Simulation summary

## V2NH (P-3m1)
r²SCAN, with independent particles results
365 nm k value of the film: 2.72
real part of the film's complex refractive index at 365 nm: 2.16

## Mn3Ir5 (Cmmm)
r2SCAN results
maximum atomic magnetic moment μ_max: 3.52 Bohr magnetons
magnetization: 0.22 T
Fermi-level spin polarization magnitude: 49 %
energy change from FM to the most stable non-FM ordering: -201 meV per magnetic atom

## ordered Mg0.5Zn0.5O (P3m1)
Boltzmann equation in r²SCAN results
proportion of κ_L due to wave-like phonon tunnelling at 300 K (Boltzmann equation, r2SCAN): 0.24 %
ratio of κ_L in the most conductive direction to that in the least conductive at 300 K (Boltzmann transport, r²SCAN): 1.42
lattice thermal conductivity along the least conductive direction at 300 K (BTE, r2SCAN): 36.08 W/(m·K)
⟨Γ/ω⟩ (phonon BTE, r2SCAN, 300 K): 0.86 %
avg. lattice thermal conductivity (LTC) at 300 K with the r2SCAN meta-GGA: 46.2 W/(m·K)

## ordered Mg0.75Hg0.25S (P-43m)
Boltzmann equation in r²SCAN+rVV10 results
proportion of κ_L due to wave-like phonon tunnelling at 300 K (Boltzmann equation, r2SCAN): 4.02 %
ratio of κ_L in the most conductive direction to that in the least conductive at 300 K (Boltzmann transport, r²SCAN): 1.00
lattice thermal conductivity along the least conductive direction at 300 K (BTE, r2SCAN): 5.15 W/(m·K)
⟨Γ/ω⟩ (phonon BTE, r2SCAN, 300 K): 1.68 %
κ_l,avg (300 K, phonon BTE, r2SCAN): 5.15 W/(m·K)